DFT results

With RPBE, we obtain for lateral Zn transport along the coincidence interface of the (111) face of Cu with the Si-terminated (111) face of 3C-SiC (matched at 13:9 surface cells, rotated by 13.9°, SiC strained by -1.4% and -1.4%) (remark: the same calculation in r2SCAN missed its lab check; an idealized interface) an energy of the substitutional Zn above the most stable state of Zn there of 0.00 eV and an energy of the pair of substitutional Zn and a vacancy on Cu sites above the most stable state of Zn there of 0.81 eV.